We ran HSE06 hybrid DFT on SrCa₅Pt₃Li₃ in Cm, no. 8 (at 0.5 GPa) and found that its theoretical bandgap is 0.00 eV. When BaPdS2 in Cmcm (-3% biaxial strain in the (001) plane) is calculated with TASK (remark: doubtful), the hole effective mass (harmonic mean over directions) is 1.458 m0. When W₄MoN₅ in P6̄m2, no. 187 (ε_biax = -0.5% in the (112̄0) plane) is calculated with GGA-PBEsol, the theoretical bandgap is 0.00 eV. We ran revTPSS on Ca₂SiTe₄ in P2₁/m, no. 11 and found that its hole effective mass (harmonic mean over directions) is 0.393 m0.